{"compound": "Cs₃Li₃P₂", "space_group": "R3̄m", "method": "WC", "lowest zone-center optical phonon frequency (negative if imaginary) [cm⁻¹]": 41.03}
{"compound": "N₂Nb₃", "space_group": "R3̄c", "method": "vdW-DF3-opt2", "volume [Å3/atom]": 12}
{"compound": "AlAs₂Ga₂P", "space_group": "I4̄m2", "system": "+3% axial strain in the [100] direction", "method": "r²SCAN", "remark": "without LO-TO splitting", "highest-frequency Γ mode without LO–TO splitting [cm⁻¹]": 386}
{"compound": "CdLi₂Se₄Si", "space_group": "I4̄2m", "method": "r²SCAN", "remark": "without LO-TO splitting", "highest-frequency Γ mode without LO–TO splitting [cm⁻¹]": 439}
{"compound": "barium orthostannate", "space_group": "Fddd", "method": "r²SCANh", "calculated band gap [eV]": 4.1}
{"compound": "In4BiSb3", "space_group": "I4mm", "method": "PBEsol", "remark": "doubtful: it relaxed to a cell whose proportions differ from the given one's by over 8%; without LO-TO splitting", "highest-frequency Γ mode without LO–TO splitting [cm⁻¹]": 141}
{"compound": "AuCr₂Ni₃Pd₂", "space_group": "Fmmm", "method": "PBEsol", "mass density [g/cc]": 11.11, "mean nearest-neighbor separation [Å]": 2.619, "lattice parameter along the a axis [Å]": 7.383, "cell length b [Å]": 7.432, "cell parameter along the c axis [Å]": 7.520, "average distance between Au and its 12 nearest neighbours [Å]": 2.632}
{"compound": "CaI₆MgV", "space_group": "P312", "system": "biaxial ε∥ = -1%, (0001) plane", "method": "HSE06+D3", "lowest zone-center optical phonon frequency (negative if imaginary) [cm⁻¹]": 46.30}